Calculated properties

Task: estimate the r2SCAN+rVV10 result for a (01-18)-oriented surface of GaCdSbS [R3m].
Answer: surface energy per unit area 0.6 J m⁻²

Task: estimate the DFT-HSE06 result for ordered Mg0.8Cd0.2S [R3m].
Answer: theoretical Eg^dir 3.34 eV, density ρ 2.64 g/cm³ and formation energy ΔEcp relative to the most competing phases 22 meV atom⁻¹

Task: estimate the DFT-r2SCAN result for Ga2Cd3Ge3O12 garnet.
Answer: theoretical Kane energy parameter of the lowest vertical band-to-band transition 0.00 eV

Q: What does DFT-r2SCAN give for the (0001) surface of TlFeMo2O8 [P-3m1] (remark: may be polar)?
A: The surface energy per unit area is 0.5 J m⁻².

Q: What does DFT-r2SCAN give for YBa5O6 [C2/m]?
A: The reflectance contrast between polarisations at 633 nm is 1 points.

Task: estimate the strained cells' levels (r2SCAN, without spin-orbit coupling) result for AlZnSbTe [R3m].
Answer: deformation potential Ξ of the conduction band 4.3 eV

Q: What does DFT-r2SCAN give for Cu2SiTe2S [Imm2]?
A: The volume is 23 Å³ per atom.

Q: What does Boltzmann equation in r2SCAN give for CdAlSbTe [Pca21] (temperature: 300)?
A: The average κL (r2SCAN, 300 K) is 4.3 W/(m·K), the lattice thermal conductivity along the least conductive direction at 300 K (BTE, r2SCAN) is 3.82 W/(m·K), the highest-to-lowest directional ratio of lattice thermal conductivity κl at 300 K obtained by solving the BTE with r2SCAN force constants is 1.33, the average phonon broadening relative to mode frequency at 300 K from the BTE with the r2SCAN functional is 1.10 % and the coherence fraction κC/(κP + κC) at 300 K from r2SCAN BTE calculations is 2.00 %.